Calculated properties

Task: estimate the PBE+D3(BJ) result for TeSe5 in C2.
Answer: volume 25.5 Å³/atom

Q: What does GGA-PBEsol give for monoclinic In$_2$Ga$_2$AlSb$_5$ in C2, #5 (remark: doubtful: it relaxed to a cell whose proportions differ from the given one's by over 8%)?
A: The volume is 31.1 Å³/atom.

Task: estimate the PET-MAD-S 1.6 (machine-learned potential) result for SiGe in Pmm2 (+3% biaxial strain in the (001) plane).
Answer: volume 22.1 Å³/atom

Task: estimate the PET-OMAD-S (machine-learned potential) result for TaV2CN2 in Amm2 (-0.8% biaxial strain in the (001) plane).
Answer: volume 9.2 Å³/atom

Task: estimate the PBE+U result for Gd2CoGa8 in P4/mmm.
Answer: volume 18.6 Å³/atom

Q: What does GGA-PBEsol give for rhombohedral Mg$_2$InAl$_3$O$_8$ in R$\bar{3}$m, #166?
A: The volume is 10.3 Å³/atom.

Task: estimate the GGA-PBE result for trigonal Co$_2$ZrSi$_6$ in P$\bar{3}$m1, #164.
Answer: volume 14.7 Å³/atom

Task: estimate the GGA-PBEsol result for CuScSSe in Pmm2.
Answer: volume 21.9 Å³/atom